First-principles data

Mo substituting for Ag in AgAlTe2 [I-42d] (1 in 8) was studied in DFT (r2SCAN), where its energy of substitution equals 2.8 eV. Within MACE-MPA-0 (machine-learned potential), an iron-on-nickel substitution (site 3 of 3) in Ca2IrNi4Sb3 [C222] (1 of 12 replaced) is found to have an energy of substitution of 0.4 eV. Ca substituting for Mg in Mg3Ir2CuIn3 [P-62m] (1 in 9) was studied in AM05 (remark: doubtful: it includes the strain energy of another functional's geometry), where its energy of substitution equals 0.0 eV. Within DFT-PBEsol, an aluminum-on-zinc substitution (site 2 of 2) in ordered Cd0.25Hg0.375Zn0.375Te [P-4] (1 of 6 replaced) (remark: doubtful) is found to have an energy of substitution of 0.3 eV. A cadmium-on-zinc substitution in Y5AgZn2 [Fmmm] (1 of 8 replaced) was studied in MACE-MPA-0 (machine-learned potential), where its energy of substitution equals 0.3 eV. A palladium-on-titanium substitution (6-fold site) in epsilon-TiO (1 of 18 replaced) was studied in hybrid DFT (HSE06), where its energy of substitution equals 5.8 eV. Mg substituting for Cu in Cu2CdSnTe4 [I-42m] (1 in 8) was studied in r²SCAN-L (remark: doubtful: it includes the strain energy of another functional's geometry), where its energy of substitution equals -1.1 eV. Within WC, a gold-on-lead substitution (6-fold site) in PbS [P21/m] (1 of 16 replaced) (remark: doubtful: it includes the strain energy of another functional's geometry) is found to have an energy of substitution of 2.0 eV. An antimony-on-tin substitution in Sr2SnF8 [C2/m] (1 of 4 replaced) was studied in r²SCAN+rVV10 (remark: doubtful: it includes the strain energy of another functional's geometry), where its energy of substitution equals 2.5 eV. Fe substituting for Ir in Ca5Ir3O12 [P-62m] (1 in 6) was studied in DFT-PBEsol (remark: doubtful: the cells may be in different spin or electronic states, so their differences needn't come from the stated change), where its energy of substitution equals -1.0 eV. Within hybrid DFT (HSE06), a rhenium-on-aluminum substitution in AlSb [F-43m] (1 of 16 replaced) (remark: doubtful: it includes the strain energy of another functional's geometry) is found to have an energy of substitution of 3.9 eV. A phosphorus-on-oxygen substitution (5-fold site) in Mg6ZrO8 [Fm-3m] (1 of 32 replaced) was studied in hybrid DFT (HSE06), where its energy of substitution equals 7.2 eV.